We ran r²SCAN on the F-43m InSb host with silicon incorporated at 3.12% of the antimony lattice positions (4.5×10²⁰ cm⁻³) (uncharged dopants in a regular array, lattice held at its r2SCAN+rVV10 size and shape before doping, -43m symmetry at the dopant) (remark: not checked against measurements) and found that its mean bond distance between the silicon atom and its first neighbours is 2.596 angstrom, its Si off-center displacement is 0.00 angstrom and its average distance from the original host atom to its nearest neighbors before substitution is 2.824 angstrom.